Calculated properties

gas-phase ion-pair formation e⁻ + Mo(cod)(CO)3 → Mo(cod)(CO)2⁻ + CO⁺ + e⁻, cod: 1,5-cyclooctadiene; r2SCAN-D4//ωB97X-D3(BJ) (remark: not checked against measurements); thermochemical threshold energy at 0 K: 14.86 eV
gas-phase dissociative electron attachment e⁻ + CH2FCHF → CHF=CHF + H⁻, parent molecule: 1,2-difluoroethyl radical; PBE0-D3(BJ)//ωB97X-D3(BJ) (remark: not checked against measurements); thermochemical threshold energy at 0 K: 1.11 eV
the gas-phase dissociative electron attachment e⁻ + SnCl4(NH3) → SnCl3(NH3) + Cl⁻; ωB97M-V//ωB97X-D3(BJ) (remark: not checked against measurements); thermochemical threshold energy at 0 K: -0.17 eV
dissociative ionization of gaseous Zr(OH) to Zr + OH⁺ + 2 e⁻ by electron impact; PBE0-D3(BJ)//ωB97X-D3(BJ) (remark: not checked against measurements; an atom's spin-orbit lowering may be too small); thermochemical threshold energy at 0 K: 18.10 eV
gas-phase ion-pair formation e⁻ + MoCpCl(CO)2 → MoCl(CO)2⁺ + Cp⁻ + e⁻; PBE0-D3(BJ)//ωB97X-D3(BJ) (remark: not checked against measurements; a ground state's spin is unsure); thermochemical threshold energy at 0 K: 10.10 eV
gas-phase dissociative electron attachment e⁻ + MeOCH2CH2OMe → CH3OCHCH2OCH3 + H⁻, parent molecule: 1,2-dimethoxyethane; ωB97M-V//ωB97X-D3(BJ) (remark: not checked against measurements); thermochemical threshold energy at 0 K: 3.21 eV
appearance of F⁺ from gaseous CoHF2 under electron impact (co-products: CoHF + 2 e⁻); B2GP-PLYP-D3(BJ)//ωB97X-D3(BJ) (remark: not checked against measurements; spin-contaminated); thermochemical threshold energy at 0 K: 20.69 eV
gas-phase dissociative ionization e⁻ + GeMe3(O2CH) → GeMe3 + O2CH⁺ (rearranged) + 2 e⁻; r2SCAN-D4//ωB97X-D3(BJ) (remark: not checked against measurements); thermochemical threshold energy at 0 K: 12.01 eV